First-principles data

SiH2(NEt2)2 adsorbed on fluorinated monoclinic HfO2(-111), with 18.3 F per nm², adsorbed without dissociation, 0.57/nm²
functional: r2SCAN+rVV10
remark: the surface is metastable, as it has a lower form; a bond of the surface opens
shortest adsorbate–surface N–Hf distance: 2.26 angstrom
maximum change in Si–N bond length upon adsorption: 0.181 angstrom
maximum change in C–N bond length upon adsorption: 0.067 angstrom
maximum change in Si–H bond length upon adsorption: -0.026 angstrom